DFT results

[r2SCAN+rVV10] BaN₂Zr in No. 129, uniaxially strained by +3% along [001]: electron band mass = 0.33 mₑ
[DFT (PBEsol)] As₂Be in No. 14, under 5 GPa (remark: doubtful): electron band mass = 0.79 mₑ